compound, system, method, remark, desorption energy of the gaseous product [eV]
amorphous SiO2 with 4.1 OH per nm², "etch step (*O)3Si(OH) + H2O(g) + H2O(g) → (*O)2Si(OH)2 + *OH + H2O(g) (H2O breaking the Si-O back bond, with a second H2O as the proton's relay), at a site where one Si atom starts bonded to O at 1.59, O at 1.61, O at 1.64, O at 1.65 Å, 1.45 nm² cell", rev-vdW-DF2//r2SCAN+rVV10, "not checked against measurements; a better way to the gas may need less; one patch of a glass that a learned potential made; one site of one small amorphous model; the surface is metastable, as it has a lower form", 0.68
"Si(100)-(2×1), with one OH and one H on each dimer, and every OH on the same side of the row", "reaction O-H* + O-Si(SiCl3)Cl2* → (O)2Si(SiCl3)Cl* + HCl (later ligand exchange; following O-H* + Si2Cl6 → O-Si(SiCl3)Cl2* + HCl; the grafted Si is bonded to one O of the surface; SiCl3 = trichlorosilyl), 1.18 nm² cell", r2SCAN+rVV10, not checked against measurements; includes a rearrangement after desorption; may be largely strain, -0.19